gaseous MoBr2(CO), name: dibromo(carbonyl)molybdenum
functional: ωB97M-V//ωB97X-D3(BJ)
Eel(S = 1) − Eel(S = 2): 0.18 eV

dimethylaminosilane on a clean copper (100) surface, coverage 0.99 per nm², intact
functional: vdW-DF2
remark: the same calculation in r2SCAN+rVV10 missed its lab check
adsorption energy E_ads (negative = exothermic): -0.55 eV

the aqueous cleavage of the Ge-Si bond of Ge(SiH3)(OH)2-SiH3 (a cluster model of SiGe) by HCl, 3 further explicit waters, etchant at 1 mol/L, its parts already together, direct path with no adduct
functional: r2SCAN-D4/SMD//B3LYP-D4
remark: this method missed its lab check; in ωB97M-V/SMD it lies below a neighboring minimum, so is no barrier from that side
free energy at 25 °C of the second activated complex (2 hydrogen transfers) relative to the sum of the individual reactant free energies: 121.3 kJ/mol

the product complex of the gas-phase silylation Mo(CH2CHCH2)Cp(CO)2 + Si2H6 → Mo(SiH3)Cp(CO)2 + SiH3CH2CHCH2, singlet
functional: r2SCAN-D4//ωB97X-D3(BJ)
remark: not checked against measurements
ΔH_298 with respect to the isolated reactants: -37.7 kJ/mol

BP (boron monophosphide) (space group F-43m), perfect 0° (screw) dislocation, Burgers vector 1/2⟨110⟩, line along ⟨110⟩, core structure: shuffle set, in the middle of a six-membered ring, dipole array with cores 16 Å apart
functional: dielectric-dependent r2SCAN hybrid on r2SCAN geometries
remark: not checked against measurements
line energy of the dislocation, sum of core energy and elastic strain energy: 2.049 eV/Å

monoclinic HfO2 (space group P21/c), C on O's site next to Sn on Hf's site, charge +2, at a 3-fold site of O, C1 symmetry, local vibrational mode: the 3rd highest of 3
functional: r²SCAN
proportion of the vibrational mode's kinetic energy localised on the carbon of the defect: 0.61
squared amplitude of the normalised mass-weighted eigenvector on one O atom at a distance of 1.44 Å from the defect C: 0.20
squared amplitude of the normalised mass-weighted eigenvector on one O atom at a distance of 1.39 Å from the defect C: 0.07
squared amplitude of the normalised mass-weighted eigenvector on one O atom at a distance of 1.45 Å from the defect C: 0.04

W-for-Ni substitution in amorphous Ni50Ta50, mean over sites
functional: r²SCAN
remark: not checked against measurements; a learned potential made the glass; only 1 site gave a value; sites were chosen for an easy hop of the host's atom
energy barrier for hopping into an adjacent Ni vacancy: 2.53 eV

amorphous Si3N4 surface with 4.3 NH2 nm⁻² and 4.3 NH nm⁻², reaction [C2H3O2]* + Ru(dmpd)2 → dmpd* + [C2H3O2]Ru(dmpd) (Ru(dmpd)2 = bis(2,4-dimethylpentadienyl)ruthenium) at a full inhibitor layer of acetic acid (bound by AcOH + NH2* → C2H3O2* + NH3; 4.3 per nm²), less one molecule per cell,, 1.16 nm² cell
functional: optB88-vdW//r2SCAN+rVV10
remark: not checked against measurements; from a constrained structure, not a true saddle; its edge-sharing tetrahedra may be unusually reactive; one patch of a glass that a learned potential made; the slab has a lower form
ETS relative to the separated reactants: 3.40 eV
activation barrier from the adsorbed state: 4.48 eV

InGaZnO4 quenched into the amorphous state at 3 K ps⁻¹, In atom (bonded to 5 O at 2.06 to 2.30 Å), defect-free, quenched sample 2
functional: r²SCAN
remark: such values missed their lab check, which had only other elements; a learned potential made the glass
C_Q (e²qQ/h) of ¹¹⁵In: -279 MHz
η (EFG): 0.39

α-cristobalite SiO2(101) with 4.9 single silanols per nm², F atom (bonded to Si of the surface) of reacted ClF3 (split into ClF2HO (with OH from the slab, with no bond to the surface) and F (on Si)), coverage 0.61 per nm²
functional: PBEsol ΔSCF on r2SCAN+rVV10 geometries
remark: its lab check passed, but had no case like this; other products may be lower
F 1s XPS binding energy referred to the vacuum level of the surface before adsorption and calibrated to a single measured peak: 692.43 eV

(110) surface of silicon with every outermost atom terminated by a single fluorine atom, etch step (*Si)SiF3 + *Si-F → *Si-*Si + SiF4(g) (SiF4 leaving, with a neighbour's F; once the site has reacted with 2 F2), 1.25 nm² cell
functional: r2SCAN+rVV10
remark: may include the relief of strain in an etched pit
zero-point correction to the reaction energy (to the separated products): -0.05 eV

MgOs3B4 (space group Cmcm), r2SCAN structure, axes a < c < b
functional: GGA-PBEsol
areal ballistic conductance for transport normal to the (001) plane: 0.581 ×10¹⁵ S/m²
areal ballistic conductance for transport normal to the (100) plane: 0.461 ×10¹⁵ S/m²
areal ballistic conductance for transport normal to the (010) plane: 0.210 ×10¹⁵ S/m²
areal ballistic conductance for transport normal to the (110) plane: 0.448 ×10¹⁵ S/m²
areal ballistic conductance for transport normal to the (101) plane: 0.471 ×10¹⁵ S/m²
areal ballistic conductance for transport normal to the (011) plane: 0.485 ×10¹⁵ S/m²